## filled skutterudite PrRu4As12
r²SCAN results
bulk modulus: 137 GPa